When Bi2Ba4P in C2/m, No. 12 is calculated with r2SCAN+rVV10, the bulk modulus is 27 GPa.
When Ti5Si2C3 MAX phase is calculated with r2SCAN, the bulk modulus is 185 GPa.
When Zn2Ba2Sb2O in P6_3/mmc, No. 194 is calculated with r2SCAN+rVV10, the bulk modulus is 52 GPa.
We ran r2SCAN on HfPtBa2O6 in Fm-3m, No. 225 and found that its bulk modulus is 178 GPa.
We ran r2SCAN on Mg3Au2Al in Immm and found that its bulk modulus is 74 GPa.
When 1T-niobium diselenide in P-3m1, No. 164 is calculated with r2SCAN+rVV10, the bulk modulus is 44 GPa. Experiment gives NbSe2 (P63/mmc) a bulk modulus of 41 GPa.
When MoTiSb4 in Cm, No. 8 is calculated with r2SCAN, the bulk modulus is 96 GPa.
We ran r2SCAN on Pd9Mn2Te in P4/mmm, No. 123 and found that its bulk modulus is 156 GPa.
We ran r2SCAN on Pt6WMg in P4/mmm, No. 123 and found that its bulk modulus is 241 GPa.
When Ni3MgSi2 in P6/mmm, No. 191 is calculated with r2SCAN, the bulk modulus is 159 GPa.
When TaCoB in Pmmn is calculated with r2SCAN, the bulk modulus is 284 GPa.
When Cu2La2AsO2Se in P4mm, No. 99 is calculated with r2SCAN, the bulk modulus is 80 GPa.